PBE+D3 gives Sn$_2$S$_3$Se (space group Cm, No. 8) (remark: doubtful) a mean electron effective mass of 0.36 electron masses.
PBEsol gives ZnCd$_3$S$_2$Se$_2$ (space group Pmm2, No. 25) a mean electron effective mass of 0.09 electron masses.
r2SCAN+SOC gives SnGeSeTe (space group R3m, No. 160) (remark: doubtful: the gap is so narrow that the bands may be inverted) a mean electron effective mass of 0.12 electron masses.
LDA (VWN) predicts that Sc$_2$Ge$_2$Se$_3$S$_2$ (space group P-3m1, No. 164) has a mean electron effective mass of 0.28 electron masses.
LDA gives Ga$_4$AgCuLi$_2$S$_8$ (space group Amm2, No. 38) a mean electron effective mass of 0.20 electron masses.
PBE gives RbK3Se2Br12 (space group P-4m2) a mean electron effective mass of 0.40 electron masses.
revTPSS gives Sn$_2$Zn$_4$SiGeN$_8$ (space group P1, No. 1) a mean electron effective mass of 0.14 electron masses.
PBEsol+D3(BJ) predicts that GaInSe$_2$ (space group P-3m1, No. 164) has a mean electron effective mass of 0.07 electron masses.